Compound	Case	Method	Remark	In 3d chemical shift in binding energy, referenced to the average of all In sites in the defect-free film [eV]
InGaZnO$_{4}$ in the amorphous state	In atom (with a share of the trapped electrons; neighbours O at 2.24, 2.32, 2.33 and 2.45 Å; nearest metal Ga at 3.06 Å; 3.96 Å from the defect) at an O vacancy holding one H (charge -1; as H on metal; the missing O was bonded to 2 In and 1 Ga; nearest metals Ga at 2.1 Å, Ga at 2.3 Å, In at 2.6 Å, In at 2.8 Å and In at 3.5 Å)	HSE06 ΔSCF on r²SCAN geometries	not checked against measurements; a learned potential made the glass; it may ionize in a larger cell; metals trap two of the electrons, and in HSE06 such forms are almost never as stable as charge +1; without the cell's charged background, about 0.2 eV higher per unit of positive charge	-1.22